Calculated properties

Crystal  System  Theory  Computed electronic band gap [eV]
InNa4Br5  slab cut parallel to the (100) plane, approximately 14 Å thick, {310} in cubic notation, with silver replacing the outermost sodium  optB88-vdW  1.2